{"compound": "amorphous InGaZnO4 (cooled at 270 K/ps)", "system": "24 Ga atoms, defect-free, quenched sample 8", "method": "LAK on r2SCAN geometries", "remark": "such values missed their lab check; a learned potential made the glass", "avg. ⁷¹Ga QCC magnitude (C_Q, all sites) [MHz]": 16.8, "mean abs(C_Q) of ⁷¹Ga (17 sites, Ga–O CN = 4) [MHz]": 16.7, "mean abs(C_Q) of ⁷¹Ga (6 sites, Ga–O CN = 5) [MHz]": 18.9}